First-principles data

- ordered InAs0.5P0.5 [P-4m2, no. 115]: r2SCAN0 calculated E_gap 2.10 eV
- zinc-blende Si0.5Ge0.5, (110) surface plane, hydrogen-terminated film, 15.7 Å thick: GGA-PBE conduction band minimum below the vacuum level 3.56 eV